V6MoFe (#200), neutral vanadium-on-Mo antisite defect, 32-atom cell | DFT-r2SCAN | average outward displacement of the defect's nearest neighbors -0.026 Å | maximum change in position of a host atom 0.030 Å
Hf2Ti3Al2C3 (R3m), neutral Hf vacancy (6-fold site), 40-atom cell | DFT-r2SCAN | average outward displacement of the defect's nearest neighbors 0.094 Å | maximum change in position of a host atom 0.097 Å
Fe2ZrO5 (#63), neutral V_Fe defect, 48-atom cell | DFT-r2SCAN | average outward displacement of the defect's nearest neighbors 0.180 Å | maximum change in position of a host atom 0.380 Å
SrMg5In2 (#71), neutral In_Mg defect (9-fold site), 24-atom cell | DFT-r2SCAN | average outward displacement of the defect's nearest neighbors 0.002 Å | maximum change in position of a host atom 0.042 Å
Ca2Ir3AuGe4 (#115), neutral V_Ca defect, 40-atom cell | DFT-r2SCAN | average outward displacement of the defect's nearest neighbors -0.015 Å | maximum change in position of a host atom 0.039 Å
PtAuAl4 (#123), neutral V_Au defect, 24-atom cell | DFT-r2SCAN | average outward displacement of the defect's nearest neighbors -0.048 Å | maximum change in position of a host atom 0.048 Å
SnSTe (Imma), neutral Te vacancy, 36-atom cell | DFT-r2SCAN | average outward displacement of the defect's nearest neighbors 0.122 Å | maximum change in position of a host atom 0.420 Å
TaVIr2Ge2 (#6), neutral Ir_Ta defect (site 2 of 4), 48-atom cell | DFT-HSE06 | average outward displacement of the defect's nearest neighbors 0.001 Å | maximum change in position of a host atom 0.059 Å